With r2SCAN+rVV10, we obtain for tetragonal (P42/nmc) ZrO2 with Tm on 18.8% of the cation sites and compensating vacancies on 4.69% of the O sites (stress-free, one quasi-random Zr26Tm6O61 cell) (remark: nearer to cubic than to tetragonal) a mean Bader charge of Tm of 2.23 e, a mean Bader charge of Zr of 2.69 e and a mean Bader charge of O of -1.36 e.
With CCSD(T)//ωB97X-D3(BJ), we obtain for the gas-phase electron-impact dissociative ionization e + ReO₃(OH) → ReO₂(OH)⁺ + O + 2e (remark: not checked against measurements; some of this molecule's thresholds have a large triples correction) a thermochemical threshold energy at 0 K of 15.31 eV.